First-principles data

| crystal | space group | case | method | result |
|---|---|---|---|---|
| triclinic Sn3Si4C3 | P1, no. 1 | v_C^× defect (site 3 of 3), 30-atom cell | SG4 | near-Fermi-level density of states (DOS, window half-width ≈ 0.4 eV) 0.266 states/eV per atom |
| U2SbN2 | I4/mmm | - | r2SCAN meta-GGA | near-Fermi-level density of states (DOS, window half-width ≈ 0.4 eV) 0.909 states/eV per atom; degree of spin polarisation around E_F 91.68 %; maximum spin magnetic moment on a single atom 1.325 Bohr magnetons |